At the LDA level, the (001) facet of Mg₄YAg intermetallic (Pmma) (film 22.9 angstroms in thickness) (remark: doubtful: it includes the strain energy of another functional's geometry) shows a surface energy of 1.2 J/m².

At the HSEsol+SOC level, the (0001) facet of Ta₂Mo₅ intermetallic (R3̄m) (film 12.8 angstroms in thickness) (remark: doubtful: it includes the strain energy of another functional's geometry) shows a surface energy of 3.4 J/m².